{"formula": "Zn at the Σ9 (114)[1-10] symmetric tilt grain boundary in fcc Rh", "case": "substituting for Rh, 0.82 solute atoms per nm²", "xc": "DFT-r2SCAN", "minimum Zn–Rh separation [Å]": 2.66, "Bader partial charge on the Zn solute [e]": 0.54, "additional expansion perpendicular to the boundary plane vs. the clean boundary [Å]": 0.01}